Computed values

formula & symmetry & case & theory & remark & result \\
\hline
hydroxylated m-HfO2(-111) with 2.3 terminal and 2.3 bridging OH groups per nm² & - & gain peak (mostly the O-H stretch of weakly hydrogen-bonded OH bonded to two Hf) in the infrared difference spectrum (after less before, reacting groups only, field normal to the surface, 20 cm-1 line width) of the step O-H* + SiH3(NSi2H6) → O-SiH3* + disilazane, 1.3 nm² cell & r2SCAN+rVV10 & such values missed their lab check in r2SCAN+rVV10; the product may have lower forms & ω_harm 3599 cm^-1 \\
α-cristobalite SiO2(101) with 4.9 single silanols per nm² & - & band of the torsion of OH bonded to Si (one mode per cell) at the reacting site before the step O-HfCl3* + tBuOH → O-HfCl2(OtBu)* + HCl (earlier: HfCl4 binds at O-H and loses Cl as HCl), 1.6 nm² cell & GGA-PBEsol & such values missed their lab check in r2SCAN+rVV10 & ω_harm 529 cm^-1 \\
β-Si3N4(10-10) surface terminated with 4.5 NH2 and 4.5 NH per nm² & - & band of the Si-N stretch of NH2 bonded to Si (mixed with the antisymmetric Si-N stretch of NH bonded to two Si; 4 modes per cell) at the reacting site before the step N-H* + Hf(NMe2)4 → N-Hf(NMe2)3* + HNMe2, 1.3 nm² cell & r2SCAN+rVV10 & such values missed their lab check in r2SCAN+rVV10 & intensity-weighted mean harmonic frequency 851 cm^-1; harmonic vibrational frequency upon H-to-D isotopic substitution 818 cm^-1 \\
amorphous InGaZnO4 with 6.9 OH/nm² & - & band of the rock of CH2 bonded to C and N (mixed with the rock of CH3 bonded to C; the higher in wavenumber of 2 such; one mode per cell) at the reacting site before the step O-SiH2(NEt2)* + H2O → O-SiH2(OH)* + HNEt2 (earlier: SiH2(NEt2)2 binds at O-H and loses NEt2 as HNEt2), 1.2 nm² cell & GGA-PBEsol & such values missed their lab check in r2SCAN+rVV10; one small patch, and a learned potential made the glass & ω_harm 1181 cm^-1 \\
bare aluminum (111) substrate & - & band of the antisymmetric deformation of CH3 bonded to N (4 modes per cell) at the reacting site before the step SiMe3* → SiMe2* + Me* (earlier: SiMe3(NMe2) dissociates at its bond to NMe2), 1.1 nm² cell & rev-vdW-DF2 & such values missed their lab check in r2SCAN+rVV10 & intensity-weighted mean harmonic frequency 1435 cm^-1 \\
zinc-blende gallium phosphide & F-43m, cubic & nearest-neighbor Mg(Ga)–O(P) pair, charge -2, Cs symmetry, local vibrational mode: the 4th highest of 4, in a phonon gap & r2SCAN meta-GGA & its lab check passed, but had no case like this & harmonic vibrational wavenumber 286 cm^-1; ω_harm (¹⁶O→¹⁸O at defect O) 285 cm^-1; harmonic frequency with ²⁶Mg replacing ²⁴Mg at the defect's Mg site 284 cm^-1 \\
otherwise H-passivated (110) surface of Ge & - & band of the bend of GeH bonded to three Ge (2 modes per cell) beside the reacting site before the step SiH4(g) → SiH3* + H* (at two bonded surface atoms (bare Ge and bare Ge)), 1.4 nm² cell & GGA-PBEsol & - & intensity-weighted mean harmonic frequency 546 cm^-1 \\
H-passivated Si(100)-2×1 surface made up of H–Si–Si–H dimers & - & band of the C-N stretch of N bonded to C and Mo (mixed with the Mo-N stretch of N bonded to C and Mo; the 3rd highest in wavenumber of 3 such; 2 modes per cell) at the reacting site after the step Si-H* + Mo(NtBu)2(NMe2)2 → Si-Mo(NtBu)2(NMe2)* + HNMe2, 1.2 nm² cell & r2SCAN+rVV10 & the product may have lower forms & intensity-weighted mean harmonic frequency 600 cm^-1; harmonic vibrational frequency upon H-to-D isotopic substitution 546 cm^-1 \\
bare tungsten (110) substrate & - & band of the rock of CH3 bonded to C (4 modes per cell) at the reacting site after the step Ru(dmbd)(CO)3 → Ru(dmbd)(CO)2* + CO* (dmbd = 2,3-dimethylbutadiene), 1.1 nm² cell & r2SCAN+rVV10 & such values missed their lab check in r2SCAN+rVV10; the product may have lower forms & intensity-weighted mean harmonic frequency 1022 cm^-1; harmonic vibrational frequency upon H-to-D isotopic substitution 839 cm^-1 \\
HfZrO4 (HZO) & Pc, monoclinic & nearest-neighbor Ga(Hf)–N(O) pair, polar orthorhombic phase, Hf and Zr in alternate (001) planes, charge +3, at a 3-fold site of O, C1 symmetry, local vibrational mode: the 2nd highest of 2 found about its light atoms, an asymmetric O-N-O stretch & HSE06 at r2SCAN's lattice & its lab check passed, but had no case like this; further local modes may be missing & harmonic vibrational wavenumber 1096 cm^-1 \\
surface-hydroxylated α-Al2O3(0001) with bridge-bonded OH at an areal density of 15.3 nm⁻² & - & band of the C-C stretch of CH3 bonded to C (mixed with the C-C stretch of C bonded to three C and Ru; skeletal bend at Ru bonded to six C and O; the lower in wavenumber of 2 such; one mode per cell) at the reacting site after the step Ru(dmbd)(CO)3 → Ru(dmbd)(CO)2* + CO (dmbd = 2,3-dimethylbutadiene), 1.4 nm² cell & rev-vdW-DF2 & such values missed their lab check in r2SCAN+rVV10; the product may have lower forms & ω_harm 720 cm^-1 \\
2H-tungsten diselenide & P6_3/mmc, hexagonal & nearest-neighbor Ta(W)–H(i) pair, 2H polytype, at the measured lattice, charge 0, C2v symmetry, local vibrational mode: the 2nd highest of 3 & HSE06 hybrid DFT & - & harmonic vibrational wavenumber 1377 cm^-1 \\
4H-silicon carbide & - & nearest-neighbor Mg(Si)–P(C) pair, 4H polytype, charge -1, C3v symmetry, local vibrational mode: the highest of 5, mostly of atoms other than the defect's Mg, 2-fold degenerate & HSE06 at r2SCAN's lattice & may lie within the host's longitudinal optical band & harmonic vibrational wavenumber 981 cm^-1 \\
bare iridium (111) substrate & - & band of the C-H stretch of CH3 bonded to C (the higher in wavenumber of 2 such; one mode per cell) at the reacting site after the step Pt(MeCp)Me3 → Pt(MeCp)Me2* + Me*, 1.0 nm² cell & r2SCAN+rVV10 & such values missed their lab check in r2SCAN+rVV10; other bonds also changed, which the equation doesn't show; the product may have lower forms & ω_harm 3042 cm^-1; ν_anh (Morse estimate) 2913 cm^-1; harmonic vibrational frequency upon H-to-D isotopic substitution 2221 cm^-1 \\
cubic boron arsenide & - & point defect H(i), charge -1, C3v symmetry, local vibrational mode: the 2nd highest of 4, a bend or wag of H across its bond to B, 2-fold degenerate & PBEsol at r2SCAN's lattice & - & vibrational wavenumber in the harmonic approximation using a cell with 64 sites and a single k point 1157 cm^-1 \\
ZrSiO4 & I41/amd & vacancy of Zr next to interstitial H, charge -1, C1 symmetry, local vibrational mode: the 3rd highest of 3, in a phonon gap & RPBE at r2SCAN's lattice & its lab check passed, but had no case like this; may lie within the host's longitudinal optical band & harmonic vibrational wavenumber 697 cm^-1 \\
bare molybdenum (110) substrate & - & band of the in-plane vibration of H bonded to three Mo (the higher in wavenumber of 2 such; one mode per cell) at the reacting site before the step NMe2* + H* → HNMe2 (earlier: HNMe2 dissociates at a bond to H), 1.1 nm² cell & GGA-PBEsol & such values missed their lab check in r2SCAN+rVV10 & ω_harm 847 cm^-1 \\
molybdenite (molybdenum disulphide) & P6_3/mmc, hexagonal & nearest-neighbor O(S)–Se(S) pair, 2H polytype, at the measured lattice, charge 0, C1 symmetry, local vibrational mode: the 2nd highest of 4 & r2SCAN meta-GGA & may lie within the host's longitudinal optical band & harmonic vibrational wavenumber 495 cm^-1 \\
bare InP(110) & - & band of the symmetric Si-C stretch of CH3 bonded to Si (one mode per cell) at the reacting site after the step SiMe3(NMe2) → SiMe3* + NMe2*, 1.5 nm² cell & r2SCAN+rVV10 & the product may have lower forms & ω_harm 627 cm^-1; harmonic vibrational frequency upon H-to-D isotopic substitution 564 cm^-1 \\
bare ruthenium (0001) substrate & - & band of the antisymmetric deformation of CH3 bonded to N (mixed with the umbrella of CH3 bonded to N; the higher in wavenumber of 2 such; 15 modes per cell) at the reacting site after the step Ti(NMe2)4 → Ti(NMe2)3* + NMe2*, 1.0 nm² cell & GGA-PBEsol & such values missed their lab check in r2SCAN+rVV10; the product may have lower forms & intensity-weighted mean harmonic frequency 1407 cm^-1 \\
bare rhodium (111) substrate & - & band of the rock of CH3 bonded to Al and Rh (the higher in wavenumber of 2 such; one mode per cell) at the reacting site after the step AlMe3 → AlMe2* + Me*, 1.0 nm² cell & rev-vdW-DF2 & such values missed their lab check in r2SCAN+rVV10; the product may have lower forms & ω_harm 704 cm^-1 \\
β-Ga2O3 & C2/m & Mg on Ga's site next to S on O's site, charge +3, at a 6-fold site of Ga and a 3-fold site of O, C1 symmetry, local vibrational mode: the highest of 2, mainly a stretch of O-S & r2SCAN meta-GGA & its lab check passed, but had no case like this; may lie within the host's longitudinal optical band & harmonic vibrational wavenumber 847 cm^-1; harmonic frequency with ³⁴S substituted for the defect's ³²S 840 cm^-1; ω_harm (¹⁶O→¹⁸O, one O at 1.60 Å from defect S) 821 cm^-1 \\
zinc-blende gallium arsenide & - & nearest-neighbor Ga(As)–N(As) pair, charge 0, Cs symmetry, local vibrational mode: the 2nd highest of 3 & r2SCAN meta-GGA & the ground state's spin is unsure; a nearby empty level may soften the modes too much; another spin is lower in r2SCAN & harmonic vibrational wavenumber 452 cm^-1; vibrational wavenumber in the harmonic approximation using a cell with 64 sites and a single k point 439 cm^-1; harmonic wavenumber after ¹⁴N → ¹⁵N isotopic substitution at the defect N atom 438 cm^-1 \\
cubic indium(III) oxide & - & nearest-neighbor Mg(In)–N(O) pair, charge +1, C1 symmetry, local vibrational mode: the 2nd highest of 2, in a phonon gap & r2SCAN meta-GGA & its lab check passed, but had no case like this; may lie within the host's longitudinal optical band & harmonic vibrational wavenumber 269 cm^-1; harmonic frequency with ²⁶Mg replacing ²⁴Mg at the defect's Mg site 267 cm^-1 \\
wurtzite gallium nitride & - & nearest-neighbor In(Ga)–Li(Ga) pair, charge -2, Cs symmetry, local vibrational mode: the 2nd highest of 9, mostly of atoms other than the defect's Li & r2SCAN meta-GGA & may lie within the host's longitudinal optical band & harmonic vibrational wavenumber 759 cm^-1 \\
bixbyite yttria & - & nearest-neighbor Zr(Y)–O(i) pair, charge -2, C1 symmetry, local vibrational mode: the 2nd highest of 2 & PBEsol at r2SCAN's lattice & its lab check passed, but had no case like this; may lie within the host's longitudinal optical band & harmonic vibrational wavenumber 605 cm^-1 \\
TiN(111):O (full layer at next-N sites) with H on 1 in 3 O & - & band of the bend of OH bonded to three Ti (4 modes per cell) at the reacting site after the step O-H* + MoO2Cl2 → O-MoO2Cl* + HCl, 0.9 nm² cell & GGA-PBEsol & such values missed their lab check in r2SCAN+rVV10; an idealized termination; the product may have lower forms & intensity-weighted mean harmonic frequency 809 cm^-1 \\